compound & case & functional & remark & decadic logarithm of the uptake rate ratio r(Mo(110))/r(SiO2) at 150 °C & decadic logarithm of the uptake rate ratio r(Mo(110))/r(SiO2) at 250 °C & decadic logarithm of the uptake rate ratio r(Mo(110))/r(SiO2) at 350 °C \\
\hline
clean Mo(110) compared with amorphous SiO2 with an OH density of 4.1 nm⁻² & initial uptake of (cyclopentadienyl)trimethoxohafnium with no inhibitor, precursor supplied at 10 Pa & transition-state theory on r2SCAN+rVV10 (no better than guessing on published processes) & this method missed its lab check on sticking probabilities; first steps on ideal surfaces, not a film's selectivity; one patch of a glass that a learned potential made; the slab has a lower form; this approach missed its lab check on selectivity; uptake on Mo(110) may be too high & 0.0 & 0.0 & 0.6 \\